[PET-OMat-S (machine-learned potential)] Pu3Al (P4mm, No. 99): average volume per atom = 21.2 A^3/atom
[HSE06 hybrid DFT] Zn3SnHg2S6 (P1, No. 1), uniaxial strain ε = -2.4% along [100]: average volume per atom = 23.6 A^3/atom
[r2SCAN meta-GGA] In4Sn4Bi3Sb (P-43m, No. 215): average volume per atom = 33.3 A^3/atom
[MACE-MPA-0 (machine-learned potential)] Sc4Ga2O (I4/mmm): average volume per atom = 18.5 A^3/atom